inverse Heusler Fe$_2$RhSi by r²SCAN -> density 8.39 g/cm³, cohesive energy 5.27 eV/atom, states at Fermi level 0.37 per eV per atom
copper(I) sulfide in P$\bar{3}$m1, trigonal by r2SCAN+rVV10 -> density 6.33 g/cm³, energy above competing phases 278 meV/atom, cohesive energy 3.72 eV/atom, states at Fermi level 0.28 per eV per atom [experiment: Cu2S (phase not stated): cohesive energy 3.55 eV per atom (heats of formation); Cu2S (α, orthorhombic): density 5.8 g/cm³]
LaNi$_2$P$_2$ in I4/mmm, tetragonal by r²SCAN -> density 6.60 g/cm³, energy above competing phases 14 meV/atom, cohesive energy 5.06 eV/atom, states at Fermi level 0.61 per eV per atom
GaN$_4$SbZn$_2$ in I$\bar{4}$, tetragonal by r2SCAN+D4 -> density 6.38 g/cm³, energy above competing phases 5 meV/atom
BNiTa in Pnma, orthorhombic by GGA-PBE -> density 12.55 g/cm³, energy above competing phases -21 meV/atom, cohesive energy 7.01 eV/atom, states at Fermi level 0.10 per eV per atom
H$_6$O$_2$Si$_2$ in P2$_1$, monoclinic by r2SCAN+rVV10 -> density 1.41 g/cm³, energy above competing phases 124 meV/atom, cohesive energy 3.73 eV/atom
V3O7 in C2 by r²SCAN -> density 1.50 g/cm³, energy above competing phases 81 meV/atom, cohesive energy 5.84 eV/atom [experiment: V3O7 (C2/c): density 3.58 g/cm³]
BiLaLu$_2$O$_6$ in Pmn2$_1$, orthorhombic by r²SCAN -> density 9.04 g/cm³, cohesive energy 6.35 eV/atom